Calculated properties

compound & space group & case & theory & share of the lattice thermal conductivity that is tunnelling between modes at 300 K by the Boltzmann equation in r2SCAN, with one element's mass changed [%] & share of the heat-carrying phonons' scattering that is by four-phonon collisions at 300 K by the Boltzmann equation in r2SCAN, with one element's mass changed [%] & free path beyond which half of the heat is carried at 300 K by the Boltzmann equation in r2SCAN, with one element's mass changed [nm] & lattice thermal conductivity along a at 300 K by the Boltzmann equation in r2SCAN, with one element's mass changed [W/(m K)] & lattice thermal conductivity along b at 300 K by the Boltzmann equation in r2SCAN, with one element's mass changed [W/(m K)] & lattice thermal conductivity along c at 300 K by the Boltzmann equation in r2SCAN, with one element's mass changed [W/(m K)] \\
\hline
DyS$_3$Sc & No. 62 & temperature: 300, mass of: Dy, mass: 45.0 & Boltzmann equation in r²SCAN, with Dy's mass set to 45 & 15.59 & 14.0 & 9.7 & 3.32 & 2.68 & 2.60 \\